First-principles data

Within r2SCAN meta-GGA, Hf4FeZn (P4/mmm) is found to have a Hill-averaged Poisson ratio of 0.284, a polycrystalline longitudinal sound velocity of 4.163 km s⁻¹, a transverse elastic wave velocity in the polycrystal of 2.288 km s⁻¹ and a θ$_{D}$ from elastic constants of 287.4 K.
Within r2SCAN-L, Sc4AuZn3 (P4/mmm) is found to have an average DOS within approximately ±0.4 eV of the Fermi level of 0.766 states/eV per atom.
Within rev-vdW-DF2, a (001) film of TaNb11 (about 15 Å thick) is found to have an electron work function of 4.0 eV.
LaNi2In (P63/mmc) was studied in r2SCAN meta-GGA, where its volume equals 20 Å³/atom.
Br substituting for O in cubic Sc2O3 (Ia-3) (1 in 24) was studied in MACE-MPA-0 (machine-learned potential), where its substitution energy equals 5.0 eV.
Within GGA-PBEsol, CHf$_{2}$N$_{3}$Ta$_{2}$ (P-3m1, no. 164) is found to have an average DOS within approximately ±0.4 eV of the Fermi level of 0.308 states/eV per atom.
Within r2SCAN meta-GGA, BaBiHMg (P3m1, no. 156) is found to have an enthalpy of formation of -0.8 eV atom⁻¹.
Within r2SCAN meta-GGA, the (010) surface of RbAu2AsS4 (I222) (11.8 Å film) is found to have an IP of 5.8 eV.